Computed values

* Cd₃SbBr₃ [Pm3̄m, No. 221], (111)-plane biaxial strain: -1.2%: HSE06 calculated E_gap 0.00 eV
* Co3Pd [P-6m2]: PBEsol ρ_calc 10.14 g/cm3, average distance from each atom to its closest neighbor 2.454 angstrom, unit-cell edge length a 2.564 angstrom, c 8.147 angstrom, average Pd-site bond length (12 nearest neighbors) 2.592 angstrom
* InAlSb2 [P3m1]: PBEsol calculated smallest direct gap 0.407 eV
* CS₂ [Cmce, No. 64], pressurized to 2 GPa: LDA enthalpy difference with respect to the P42/mnm structure -27.96 meV per atom
* Ni₄Rh₃ [C2/m, No. 12]: LDA electronic density of states near the Fermi level (within about 0.2 eV) 1.867 states/eV per atom
* MnGe₄S₅ [I4, No. 79], FM state: PBEsol mean atomic volume 18.6 Å^3/atom
* As6WO12 [R-3]: PET-OMat-S (machine-learned potential) mean atomic volume 17.8 Å^3/atom
* Al₂Mo₂Ti [P4/mbm, No. 127]: HSE06 formation enthalpy -0.30 eV/atom
* Cu₂Y₂Li [P4/mbm, No. 127], pressurized to 4 GPa: HSE06 mean atomic volume 20.4 Å^3/atom
* Sc2BiSbO8 [Cmmm]: r2SCAN hole effective mass (harmonic mean over directions) 1.713 m₀, polycrystalline shear modulus in the Voigt-Reuss-Hill approximation 88.50 GPa, E_Hill 228.0 GPa, polycrystalline Poisson's ratio ν (Hill average) 0.288, longitudinal sound speed in the polycrystalline material 6.975 km s⁻¹
* Mg3Pt2Ga4 [C2/m]: OFR2 (remark: doubtful: it includes the strain energy of another functional's geometry) formation enthalpy -0.55 eV/atom
* Ir₆VTi [P6̄m2, No. 187], pressurized to 20 GPa: HSEsol mean atomic volume 12.9 Å^3/atom
* AuPd₂Pt [P4/mmm, No. 123]: PET-OMat-S (machine-learned potential) (remark: without LO-TO splitting) highest optical phonon frequency at Γ 186 cm^-1
* CuFeBi [P4/nmm]: rVV10 elastic tensor component C13 50.32 GPa, elastic tensor component C33 75.76 GPa, elastic tensor component C44 33.77 GPa, max. atomic spin moment ms 2.579 μ_B, local orbital moment on the most magnetic species 0.131 μ_B, polycrystalline Poisson's ratio ν (Hill average) 0.308
* MoZr₈ [I4/mmm, No. 139]: HISS calculated E_gap 0.00 eV
* Sr₃GeO [Pnma, No. 62], pressurized to 4 GPa: HSE06 calculated smallest direct gap 0.708 eV, median ħω of optical transitions 2.892 eV